Calculated properties

| formula | symmetry | method | result |
|---|---|---|---|
| μ-Ni6Nb7 | - | r2SCAN | worst-axis ρ0λ 16.0 ×10⁻¹⁶ Ω m²; transport spin polarization 2 % |
| Zn5Rh5Sr2 | Pmmm, No. 47 | r2SCAN | worst-axis ρ0λ 27.0 ×10⁻¹⁶ Ω m² |
| AlGa3Mg | Cmce, No. 64 | r2SCAN | worst-axis ρ0λ 15.3 ×10⁻¹⁶ Ω m² |
| Ca2ZrNi9 | R-3m | r2SCAN | worst-axis ρ0λ 17.6 ×10⁻¹⁶ Ω m²; transport spin polarization 16 % |